With DFT (r2SCAN), we obtain for Be$_2$Zn$_2$TeS$_3$ (space group Cm) a ⟨ε$_∞$⟩ of 5.848 and a directionally averaged long-wavelength refractive index of 2.418.